Formula  System  Theory  Length of its S-O bond to the surface (before the kick) [Å]  Length of its O-Mo bond to the surface (before the kick) [Å]  Mean S-O bond length within the group (before the kick) [Å]  Total Bader charge of the group (before the kick) [e]  Bader charge of the kicked S (before the kick) [e]  Mean Bader charge of the Mo bonded to it (before the kick) [e]
monolayer of MoS2, then modified (S replaced by 2 O: 5.7 per nm²)  recoil ejection of SO3 from the surface, kick along the outward normal to the group SO3 as a whole with ligands that it shared with its neighbours, which has 1 S-O and 1 O-Mo bonds to the surface and whose S lies 0.71 Å below the highest atom, 1.40 nm² cell at 0 K  r²SCAN  1.63  2.09  1.45  0.02  3.93  1.48